## eta2-CuAl [C2/m], (010) surface
the study of adsorption in HSE06 (starting from r2SCAN's structures) results
adsorption energy of S by HSE06: -1.613 eV